{"formula": "MnV2F6", "sg": "No. 136", "xc": "r²SCAN+U", "crystal density [g/cc]": 3.93, "energy relative to the most stable decomposition products [meV/atom]": 2}
{"formula": "TlPb6BiNiSi6O21", "sg": "No. 155", "xc": "Boltzmann equation in r²SCAN", "r2SCAN coherence fraction κC/(κP + κC) at room temperature [%]": 59, "mean relative phonon linewidth at room temperature (r2SCAN) [%]": 5.6}
{"formula": "Sr2Ge (distrontium germanide)", "sg": "No. 225", "case": "temperature: 600, bands: hse06, carriers: electrons, doping: 19", "xc": "r²SCAN's bands fitted to HSE06's (with spin-orbit coupling)", "band-gap energy of the bands employed, from HSE06 with spin-orbit coupling (SOC) [eV]": 0.75}
{"formula": "LaScPd2Bi2", "sg": "No. 160", "xc": "DFT-r2SCAN", "magnetic moment [μB/atom]": 0.00}
{"formula": "NaPbAt3", "sg": "No. 44", "xc": "r²SCAN+rVV10", "formation enthalpy [eV per atom]": -0.81}
{"formula": "ScNbO4 (scandium niobate)", "sg": "No. 109", "xc": "DFT-r2SCAN", "static εr": 105.9}
{"formula": "GaSb3O6", "sg": "P21", "xc": "r²SCAN+rVV10", "V/N [Å³ per atom]": 15.9}
{"formula": "Co2AlGe2 (0001) surface", "sg": "No. 164", "case": "spin-paired calculation", "xc": "DFT-r2SCAN", "surface energy σ [J/m2]": 1.10}
{"formula": "FeAuO2", "sg": "R-3m", "case": "temperature: 300", "xc": "DFT-HSE06", "Γ_4ph/Γ_total of heat-carrying modes (300 K, BTE, HSE06) [%]": 16.5, "phonon MFP at 50% of cumulative κL at room temperature from the HSE06 Boltzmann transport equation [nm]": 89.9}
{"formula": "Zn2Ti3O8", "sg": "No. 2", "case": "gap: G0W0, wavelength: 589, thickness: 500", "xc": "r²SCAN with independent particles and G0W0's gap", "polarization anisotropy of the absorption onset [eV]": 0.05, "linear absorption coefficient at a wavelength of 589 nm [per μm]": 0.00, "theoretical maximum solar cell efficiency for a film 500 nm thick [%]": 0.0, "independent-particle electronic dielectric constant": 4.65, "Abbe's number": 28.9}
{"formula": "ordered K0.75Na0.25TaO3", "sg": "No. 160", "xc": "a fit to the RPA's screening (on r²SCAN's bands)", "range-separation parameter μ [Å⁻¹]": 1.37}
{"formula": "ZnInPS", "sg": "No. 160", "xc": "DFT-HSE06", "minimum vertical separation between the two lowest conduction bands near the CBM (HSE06, up to 5 eV) [eV]": 1.21}
{"formula": "Cu5Si (pentacopper silicide)", "sg": "No. 189", "xc": "DFT-r2SCAN", "calculated E_gap [eV]": 0.00}
{"formula": "Cu2ZnSiSe3S (111) surface", "sg": "No. 8", "xc": "DFT-r2SCAN", "surface energy σ [J/m2]": 0.48}
{"formula": "ZnMoO4", "sg": "P2/c", "xc": "r²SCAN with independent particles and HSE06's gap, where absorption reaches 1 per μm", "remark": "by direct transitions alone, 0.09 eV above the indirect gap", "threshold energy hν for an absorption coefficient of 1 per micron [eV]": 3.84}
{"formula": "HgSn8", "sg": "No. 25", "xc": "r²SCAN+rVV10", "bulk modulus K [GPa]": 42}